Crystal  Symmetry  Theory  E_form [eV per atom]
Bi2Ge2Se5  P-3m1  r²SCAN+D4  -0.3